Calculated properties

Cd3Mg2SSe4 in Imm2
functional: TASK
electron band mass: 0.23 m₀